{"compound": "gaseous TaCl4I", "system": "name: tetrachloroiodotantalum", "method": "G0W0@ωB97X-D3(BJ)//ωB97X-D3(BJ)", "remark": "not checked against measurements", "electron binding energy of occupied level 1, numbered downward from the highest with degenerate levels taken together [eV]": 10.1, "electron binding energy of occupied level 2, numbered downward from the highest with degenerate levels taken together [eV]": 10.6, "electron binding energy of occupied level 3, numbered downward from the highest with degenerate levels taken together [eV]": 11.3, "electron binding energy of occupied level 4, numbered downward from the highest with degenerate levels taken together [eV]": 11.4, "electron binding energy of occupied level 5, numbered downward from the highest with degenerate levels taken together [eV]": 11.8, "electron binding energy of occupied level 6, numbered downward from the highest with degenerate levels taken together [eV]": 12.6}
{"compound": "4H-SiC(0001) slab whose top-layer Si atoms are each capped with a single H", "system": "etch step (*C)3Si• + HCl(g) → (*C)3SiCl + H(g) (the dangling bond taking Cl from HCl), computational cell spanning 0.98 nm² in the surface plane", "method": "transition-state theory on HSE06-D3(BJ)//r2SCAN+rVV10", "remark": "this method missed its lab check on barriers; on the hexagonally stacked one of this polytype's two terraces; semilocal DFT tends to lower or remove radicals' barriers", "log10(r/s⁻¹) for barrier crossing per vacant site from the gas at 1 Torr and 25 °C": 0.8, "log10(r/s⁻¹) for barrier crossing per vacant site from the gas at 1 Torr and 250 °C": 1.9, "log10(r/s⁻¹) for barrier crossing per vacant site from the gas at 1 Torr and 600 °C": 2.6, "base-10 logarithm of the first-order rate constant in s⁻¹ for reaction of the adsorbed reactant at 25 °C": 6.9, "base-10 logarithm of the first-order rate constant in s⁻¹ for reaction of the adsorbed reactant at 250 °C": 8.8}
{"compound": "hafnium(IV) silicate", "space_group": "I4_1/amd, tetragonal", "system": "silicon–fluorine defect pair (Si(Hf)–F(O)), charge +2, spin 1/2, about C1 symmetry, nucleus: O with 1 Si at 1.67 Å and 1 Hf at 2.15 Å, with the most spin", "method": "HSE06", "isotropic hyperfine parameter a for ¹⁷O [MHz]": -47.9, "anisotropic ¹⁷O hyperfine coupling constant b (A∥ = a + 2b) [MHz]": -115, "¹⁷O quadrupole coupling constant [MHz]": -12.6, "EFG asymmetry parameter η": 0.65, "integrated spin magnetization in the atom's Voronoi volume [electrons]": 0.743, "PAW-sphere s spin population of the atom [electrons]": 0.011}
{"compound": "hexagonal gallium mononitride", "system": "hydrogen–iron defect pair (H(i)–Fe(Ga)), total magnetic moment 5 μB for q = +1 and 4 μB for q = 0, metastable configuration at q = 0", "method": "DD-r2SCAN", "remark": "a lower electronic state was found; from an extrapolated curve; such barriers missed their lab check, and real ones can be far lower", "E_b,n (classical, CC diagram, q = +1 before capture) [eV]": 0.24}
{"compound": "amorphous InZnO_x (In/Zn = 2/1)", "system": "O atom (bonded to 3 In and 1 Zn; 3.89 Å from the defect) at an O vacancy holding one H (charge +1; as H on metal; the missing O was bonded to 4 In; nearest metals In at 1.9 Å, In at 2.1 Å, In at 2.4 Å, In at 2.6 Å and In at 3.3 Å)", "method": "r²SCAN", "remark": "not checked against measurements; a learned potential made the glass; without the cell's charged background, about 0.2 eV higher per unit of positive charge; with the core hole its sign may differ", "O 1s XPS binding energy shift (initial-state approximation) referenced to the mean of all O sites in the defect-free film [eV]": -0.11, "O 1s binding energy shift in the initial-state approximation, relative to the same atom without the defect [eV]": -0.05}
{"compound": "clean (001) face of TiSi2 in the C54 structure", "system": "O atom (bonded to C; O-C 1.15 Å; one of 2 alike) of intact adsorbed Mo(CO)6, adsorbed at an areal density of 0.64/nm²", "method": "r2SCAN ΔSCF on r2SCAN+rVV10 geometries", "remark": "not checked against measurements; the thin slab distorts; the surface is metastable, as it has a lower form; at best metastable, as a reacted form is lower", "initial-state part of the O 1s shift (relative to O bonded to C in gaseous hexacarbonylmolybdenum, after adding the adsorbate-free surface's work function) [eV]": -1.19}
{"compound": "reaction Al(CH3)2Cl* → Al(CH3)2* + Cl* on Al-terminated γ-TiAl(110) precovered with 7.3 Br per nm²", "system": "1.37 nm² of surface per periodic cell", "method": "rev-vdW-DF2", "remark": "this method missed its lab check on clean surfaces' barriers; the layer has a lower arrangement that the search missed; the surface itself rearranges; may include a further rebuilding of the surface; it binds differently on the clean surface", "ΔE_TS relative to the clean surface (gas-phase reference for both) [eV]": 0.45}
{"compound": "reaction Rh(EtCp)(cod)* → Rh(cyclo[C(CHCH3)CHCHCHCH])(cod)* + H* on Rh(100)", "system": "cod: 1,5-cyclooctadiene", "method": "harmonic transition-state theory on rev-vdW-DF2", "remark": "this method missed its lab check on barriers; an adsorbate's ring lies on the surface, and has nearly left its metal", "log10 of the reverse rate constant in s⁻¹ at 300 °C, per site at unit coverages": -6.9}
{"compound": "reaction 5 Ti(N(CH3)2)2Cl2(g) + 13 SiH3CH3(g) → Ti5Si3(s) + 10 CH3NCH2(g) + 10 SiH3Cl(g) + 3 H2(g) + 13 CH4(g)", "method": "RPBE//rev-vdW-DF2", "remark": "this method missed its lab check, putting depositions too far uphill", "ZPE-uncorrected reaction energy (electronic energies only) [eV]": 10.92, "Gibbs free energy of reaction at 200 °C and 1 bar partial pressure of each gas [eV]": -0.91, "Gibbs free energy of reaction at 300 °C and 1 bar partial pressure of each gas [eV]": -3.13, "Gibbs free energy of reaction at 400 °C and 1 bar partial pressure of each gas [eV]": -5.34}
{"compound": "hydroxylated anatase TiO2(001) slab with 4.7 terminally bound OH per nm² of surface", "system": "O atom (bonded to C and Hf, and to Ti of the surface; one of 3 alike) of intact adsorbed Hf(OMe)4, adsorbed at an areal density of 0.78/nm²", "method": "PBEsol ΔSCF on r2SCAN+rVV10 geometries", "remark": "its lab check passed, but had no case like this; the real surface's full reconstruction is left out", "O 1s core ionization energy (relative to the vacuum level of the surface with no adsorbate, calibrated using one experimental peak) [eV]": 537.26, "O 1s CLS relative to the substrate component [eV]": 1.57}
{"compound": "RuTi", "space_group": "Pm-3m", "system": "Si on Ru's site, rich limits set by the pure elements or spontaneous vacancies, ignoring other compounds", "method": "optB86b-vdW on r2SCAN geometries", "remark": "not checked against measurements", "defect formation energy of dissolved Si, Ru-rich chemical potentials, bulk Si reference [eV]": 0.87, "defect formation energy of dissolved Si, Ti-rich chemical potentials, bulk Si reference [eV]": -0.65}
{"compound": "β-gallium sesquioxide", "system": "iron–carbon defect pair (Fe(Ga)–C(O)), lowest-energy configuration for each charge state", "method": "r²SCAN", "remark": "not checked against measurements", "Ω_rel for q = -1 with E_F at the valence-band maximum [Å^3]": 7.1, "relaxation volume in charge state -1 with the Fermi level at the conduction band minimum [Å^3]": -0.2}
{"compound": "As vacancy near the pseudomorphic In0.5Al0.5As/In0.5Ga0.5As(001) interface", "system": "In0.5Al0.5As side of interface 2, d = 8.1 Å, NN = 2 Al + 2 In", "method": "r²SCAN", "remark": "one site in one model; one charge is only metastable; includes a wider rearrangement of the stack; the same calculation in HSE06 missed its lab check", "(-1/-2) charge transition level above the VBM of In0.5Ga0.5As [eV]": 1.03}
{"compound": "protonolysis reaction W(CH3)6(g) + N2H4(g) → W(NH2NH)(CH3)5(g) + CH4(g)", "method": "PBE0-D3(BJ)//ωB97X-D3(BJ)", "remark": "the same calculation in ωB97M-V missed its lab check on transition metals' reaction enthalpies", "H(products) − H(reactants) at 298 K [kJ mol⁻¹]": -123.8}
{"compound": "reconstructed amorphous Al2O3 with OH, plus 1.8 HF per nm²", "system": "recoil ejection of AlF2 from the surface, AlF2 launched outward along the surface normal with 18.77 eV, all its atoms at one velocity, 2 Al-O surface bonds, Al 1.68 Å below the highest atom, 1.11 nm² cell at 0 K, single run, the outgoing fragment being the kicked atoms with any ligands still hanging on, minus any that broke away", "method": "r2SCAN molecular dynamics", "remark": "may be off, as the trajectory didn't conserve energy well; a learned potential made the glass", "force opposing the fragment's departure at 7.25 fs [eV/Å]": 4.06, "force opposing the fragment's departure at 14.61 fs [eV/Å]": 4.77, "force opposing the fragment's departure at 22.21 fs [eV/Å]": 4.59, "force opposing the fragment's departure at 30.25 fs [eV/Å]": 4.20, "force opposing the fragment's departure at 40.46 fs [eV/Å]": 3.76, "force opposing the fragment's departure at 50.96 fs [eV/Å]": 3.47}
{"compound": "amorphous Ga-Zn oxide (Ga:Zn = 1:5)", "system": "Zn atom (with a share of the trapped electrons; neighbours O at 1.94, 2.05 and 2.06 Å; nearest metal Zn at 2.52 Å; 2.62 Å from the defect) at interstitial H (charge -1; as a hydroxyl; nearest metals Ga at 2.2 Å, Ga at 2.5 Å, Zn at 2.6 Å, Zn at 2.6 Å and Zn at 2.9 Å)", "method": "r²SCAN", "remark": "not checked against measurements; a learned potential made the glass; it may ionize in a larger cell; metals trap two of the electrons, and in HSE06 such forms are almost never as stable as charge +1; without the cell's charged background, about 0.2 eV higher per unit of positive charge; with the core hole its sign may differ", "Zn 1s XPS binding energy shift (initial-state approximation) referenced to the mean of all Zn sites in the defect-free film [eV]": 0.67, "Zn 1s binding energy shift in the initial-state approximation, relative to the same atom without the defect [eV]": 0.65}
{"compound": "the gas-phase dissociative electron attachment e⁻ + AlMe2(Me-amd) → AlMe(Me-amd)⁻ + CH3", "system": "Me-amd: N,N'-dimethylacetamidinato", "method": "CCSD(T)//ωB97X-D3(BJ)", "remark": "not checked against measurements", "thermodynamic threshold (T = 0 K) [eV]": 3.21}
{"compound": "Ta", "space_group": "P42/mnm", "system": "S migration by the interstitial mechanism, at the highest saddle for diffusion along [001], S next to 6 Ta, host Ta displaced off the lattice sites", "method": "r²SCAN", "remark": "rough, from a coarse k-mesh", "trace of the relaxation volume tensor [Å^3]": 16.8}
{"compound": "amorphous InZnO_x (In/Zn = 1/3)", "system": "H atom (of a hydroxyl; nearest O at 0.971 and 2.02 Å; its O has Zn at 2.01 Å (which has 4 O), Zn at 2.01 Å (5 O), Zn at 2.04 Å (4 O)) at interstitial H (charge +1; as a hydroxyl; nearest metals Zn at 2.2 Å, Zn at 2.3 Å, Zn at 2.5 Å, Zn at 2.7 Å and Zn at 2.7 Å)", "method": "r²SCAN", "remark": "such values missed their lab check, which had only other elements; a learned potential made the glass", "²H quadrupole coupling constant C_Q [MHz]": 0.278, "EFG asymmetry parameter η": 0.04}
{"compound": "amorphous In-Ga-Zn oxide (In:Ga:Zn = 5:1:6)", "system": "In atom (bonded to 5 O at 2.03 to 2.25 Å), defect-free, quenched sample 6", "method": "LAK on r2SCAN geometries", "remark": "such values missed their lab check, which had only other elements; a learned potential made the glass", "quadrupole coupling constant C_Q of ¹¹⁵In [MHz]": -205}
{"compound": "reaction NiCp2* → Ni(cyclo[CCHCHCHCH])(Cp)* + H* on Ni/Si-terminated NiSi(111) precovered with 2.6 N(CH3)2 per nm²", "system": "1.54 nm² of surface per periodic cell", "method": "rev-vdW-DF2", "remark": "this method missed its lab check on clean surfaces' barriers; any barrier to entering the layer is left out", "transition-state energy relative to the gas-phase reactant [eV]": -0.38}
{"compound": "a-InGaZnO (In:Ga:Zn = 1:4:1)", "system": "Ga atom (bonded to 4 O; 3.33 Å from the defect) at an O vacancy holding one H (charge -1; as H on metal; the missing O was bonded to 2 Ga; nearest metals Ga at 1.9 Å, Ga at 2.3 Å, Zn at 2.6 Å, Ga at 2.9 Å and Zn at 3.0 Å)", "method": "r²SCAN", "remark": "such values missed their lab check; a learned potential made the glass; metals trap two of the electrons, and in HSE06 such forms are almost never as stable as charge +1", "C_Q(⁷¹Ga) [MHz]": 12.3, "EFG asymmetry parameter η": 0.88}
{"compound": "bare W(110) surface", "system": "band of the skeletal bend at C bonded to three C and Ru (the 2nd highest in wavenumber of 3 such; 2 modes per cell) at the reacting site after the step Ru(dmbd)(CO)3 → Ru(dmbd)(CO)2* + CO* (dmbd = 2,3-dimethylbutadiene), cell covering 1.1 square nanometres", "method": "rev-vdW-DF2", "remark": "such values missed their lab check in r2SCAN+rVV10; the product may have lower forms", "intensity-weighted average harmonic wavenumber [cm-1]": 476}
{"compound": "amorphous Ga-Zn oxide (Ga:Zn = 1:2)", "system": "O atom (neighbours Ga at 1.89 Å (which has 4 O), Zn at 2.00 Å (4 O), Zn at 2.04 Å (3 O), Zn at 2.11 Å (5 O); 2.8 Å from the defect) at an O vacancy (charge +2; the missing O was bonded to 1 Ga and 3 Zn; nearest metals Zn at 2.1 Å, Zn at 2.3 Å, Zn at 2.5 Å, Ga at 3.1 Å and Zn at 3.3 Å)", "method": "r2SCAN ΔSCF", "remark": "not checked against measurements; a learned potential made the glass; includes a lasting rearrangement of the glass; without the cell's charged background, about 0.2 eV higher per unit of positive charge", "O 1s binding energy relative to the average for oxygen in the defect-free film [eV]": 0.18}